C54-TiSi$_2$ / r2SCAN / density 4.12 g/cm³ / energy above competing phases 23 meV/atom / cohesive energy 5.20 eV/atom / states at Fermi level 0.35 per eV per atom [lab value: density 4.13 g/cm³ (orthorhombic, X-ray density)]